crystal; space group; system; theory; Bader charge of the Cr atom (defect charge 0) [e]
rhombohedral Bi₂Se₃; R3̄m; Cr substituting for Bi (Cr_Bi); r²SCAN+rVV10; 1.27